Calculated properties

Within r²SCAN+rVV10//rev-vdW-DF2, RhCl* dissociation to Rh* and Cl* on Rh(211) at a preadsorbed Si coverage of 23.4 nm⁻² (A = 1.07 nm²) (remark: the same calculation in rev-vdW-DF2 missed its lab check on clean surfaces' barriers; the surface itself rearranges; the layer rearranges into a lower form than its reference; an adsorbed state may be short-lived; the layer has a lower arrangement that the search missed; only an estimate, as no saddle converged; the slab's lower magnetic state isn't used; a reactant or product has no intact minimum; the top lies below the separated reactants or products) is found to have a reverse activation barrier from the separately adsorbed products of -0.51 eV.
Within r²SCAN+SOC + Boltzmann transport with a constant mean free path, Pd$_5$ZnSe (space group No. 123) (after r2SCAN structural relaxation) (remark: the same calculation in r2SCAN missed its lab check; a component's sign depends on the scattering that is assumed) is found to have an ordinary weak-field Hall coefficient at 295 K (negative if electron-like) (field along a) of 6.33 ×10⁻¹⁰ m³/C, an ordinary weak-field Hall coefficient at 295 K (negative if electron-like) (field along c) of -2.80 ×10⁻¹⁰ m³/C and an ordinary weak-field Hall coefficient at 295 K (negative if electron-like) (averaged over directions) of 3.28 ×10⁻¹⁰ m³/C.
An O atom (bonded to 2 Ga and 1 Zn at 1.84 to 1.95 Å) in amorphous InGaZnO4 (cooled at 3 K/ps) (defect-free, quenched sample 5) was studied in HSE06 on r²SCAN geometries (remark: such values missed their lab check; a learned potential made the glass), where its quadrupole coupling C_Q of ¹⁷O equals 6.01 MHz.
the gas-phase dissociation MoF5(NHtBu) → MoF5 + NHtBu was studied in ωB97M-V//ωB97X-D3(BJ) (remark: not checked against measurements), where its bond dissociation energy at 0 K equals 1.99 eV.